Computed values

According to r²SCAN+rVV10, the reaction imidazole → N2C3H3* + H* (by N-H scission) on W (110), bare (slab cell with a surface area of 1.13 nm²) has a Bader charge of the reacting W atom at the transition state of 0.30 e, a Bader charge of the reacting N atom at the transition state of -1.06 e and a Bader charge of the reacting H atom at the transition state of 0.07 e.